Simulation summary

1. InGaZnO$_4$ (amorphous), O atom (bonded to 2 In and 1 Ga; to 3 In and 1 Ga without the defect; 3.10 Å from the defect) at an O vacancy holding one H (charge -1; as H on metal; the missing O was bonded to 3 In and 1 Zn; nearest metals In at 2.1 Å, Zn at 2.3 Å, In at 2.5 Å, In at 2.8 Å and Ga at 3.0 Å): LAK on r2SCAN geometries (remark: such values missed their lab check; a learned potential made the glass; it may ionize in a larger cell; metals trap two of the electrons, and in HSE06 such forms are almost never as stable as charge +1; includes a lasting rearrangement of the glass) quadrupole coupling C_Q of ¹⁷O 3.52 MHz